Simulation summary

monoclinic Ag3Cl4F [Cc] by r2SCAN+rVV10 -> density-of-states mass of conduction electrons 8.5 m0, effective DOS Nc (T = 300 K) 6.2e+20 cm^-3, energy distance to the next-lowest conduction band with the same spin orientation 0.00 eV, mh* 2.1 m0, valence band DOS mass 2.9 m0, hole effective density of states (Nv) at 300 K 1.3e+20 cm^-3
triclinic MnCr3(PO4)6 [P1] by r2SCAN+U -> density-of-states mass of conduction electrons 6.1 m0, effective DOS Nc (T = 300 K) 3.8e+20 cm^-3, energy distance to the next-lowest conduction band with the same spin orientation 0.01 eV, energy separation to the opposite-spin conduction band minimum 1.85 eV, mh* 8.5 m0, valence band DOS mass 5.5 m0
trigonal ordered Cs1.5Na1.5Bi [P3m1] by r2SCAN+rVV10 -> density-of-states mass of conduction electrons 0.12 m0, effective DOS Nc (T = 300 K) 1e+18 cm^-3, E_CB2 − E_CB1 1.63 eV, mh* 5.2 m0, valence band DOS mass 10 m0, hole effective density of states (Nv) at 300 K 8.1e+20 cm^-3
tetragonal Sr2Cr2OSe2F2 [I4/mmm] by r²SCAN -> density-of-states mass of conduction electrons 1.6 m0, effective DOS Nc (T = 300 K) 5.1e+19 cm^-3, energy distance to the next-lowest conduction band with the same spin orientation 1.25 eV, mh* 1.2 m0, valence band DOS mass 4.3 m0, hole effective density of states (Nv) at 300 K 2.2e+20 cm^-3
triclinic K2Bi2SeS3 [P1] by r2SCAN+rVV10 -> density-of-states mass of conduction electrons 0.75 m0, effective DOS Nc (T = 300 K) 1.6e+19 cm^-3, E_CB2 − E_CB1 0.07 eV, mh* 1.5 m0, valence band DOS mass 1.9 m0, hole effective density of states (Nv) at 300 K 6.4e+19 cm^-3
C16H12CdN10S2 [P-1] by r2SCAN+rVV10 -> density-of-states mass of conduction electrons 5.3 m0, effective DOS Nc (T = 300 K) 3.1e+20 cm^-3, E_CB2 − E_CB1 0.23 eV, mh* 13 m0, valence band DOS mass 11 m0, hole effective density of states (Nv) at 300 K 9.2e+20 cm^-3
rhombohedral Cs2Ag2MnBr6 [R-3m] by r2SCAN+U+rVV10 -> density-of-states mass of conduction electrons 0.29 m0, effective DOS Nc (T = 300 K) 3.9e+18 cm^-3, energy distance to the next-lowest conduction band with the same spin orientation 1.12 eV, mh* 1.3 m0, valence band DOS mass 2.4 m0, hole effective density of states (Nv) at 300 K 9.1e+19 cm^-3
Cd(VO)2(PO4)2 [P21/c] by r2SCAN+U -> density-of-states mass of conduction electrons 14 m0, effective DOS Nc (T = 300 K) 1.3e+21 cm^-3, energy distance to the next-lowest conduction band with the same spin orientation 0.00 eV, energy separation to the opposite-spin conduction band minimum 0.74 eV, mh* 6.8 m0, valence band DOS mass 7.4 m0